First-principles data

According to r²SCAN+rVV10, Gd1 I2 O4 Re1 (space group I4̄m2) has a ρ of 5.58 g/cm³, an E_hull (compound itself excluded from the hull) of 53 meV atom⁻¹ and an atomisation energy per atom of 5.28 eV atom⁻¹.
According to r²SCAN+rVV10, Bi1 Cs1 K2 (space group F4̄3m) has a magnetic moment of 0.00 μB/atom.
According to r²SCAN, Hf3 Ni4 Sb4 (space group I4̄2m) has a ρ of 9.59 g/cm³, an E_hull (compound itself excluded from the hull) of -99 meV atom⁻¹ and an atomisation energy per atom of 5.02 eV atom⁻¹.
At the vdW-DF-cx level, Ba2 Bi3 Ca1 K3 (space group Imm2) shows a ρ of 4.36 g/cm³ and an E_hull (compound itself excluded from the hull) of 120 meV atom⁻¹.
At the r²SCAN+rVV10 level, Br2 C3 O4 Ru1 (space group Cm) shows a magnetic moment of 0.00 μB/atom.
At the GGA-PBE level, Ca1 Ge1 K1 Se3 (space group Cm) shows a cell volume per atom of 30.9 A^3/atom.
According to r²SCAN+rVV10, ordered Rb₂SiSe₁.₅S₁.₅ (space group Cm) has a cell volume per atom of 30.7 A^3/atom.
According to r²SCAN, MnBeSb (space group R3m) has a formation enthalpy of 0.15 eV atom⁻¹.
At the r²SCAN level, In1 Nd2 Pt1 (space group Fm3̄m) (remark: 4f moments left out) shows a magnetic moment of 0.00 μB/atom.
At the r²SCAN level, Ba1 Ca1 O4 Ti1 (space group Cmcm) shows a ρ of 4.26 g/cm³, an E_hull (compound itself excluded from the hull) of 51 meV atom⁻¹ and an atomisation energy per atom of 6.18 eV atom⁻¹.
According to r²SCAN, H1 Li4 N1 (space group I4₁/a) has a magnetic moment of 0.00 μB/atom.
According to r²SCAN+rVV10, Te3 Tl2 (space group C2/c) has a ρ of 7.88 g/cm³, an E_hull (compound itself excluded from the hull) of -3 meV atom⁻¹ and an atomisation energy per atom of 2.67 eV atom⁻¹. When Te3 Tl2 (monoclinic, Cc) is measured, the density is 7.988 g/cm³ (X-ray density, X-ray diffraction).
At the r²SCAN level, Ni3 Si1 (space group I4/mmm) shows a rigidity modulus of 86 GPa and an E of 230 GPa. In the lab, Ni3 Si1 (Pm-3m) shows a Young's modulus of 139.3 GPa.
According to HSE, Nd1 O3 Y1 (space group Cmc2₁) (remark: 4f levels left out) has a calculated direct band gap of 4.46 eV.
At the GGA-PBE level, Hf5 Os4 Pd1 (space group P4/mmm) shows a cell volume per atom of 17.6 A^3/atom.
According to r²SCAN+U, BaBi2NiO6 (space group P21) has a cell volume per atom of 14.0 A^3/atom.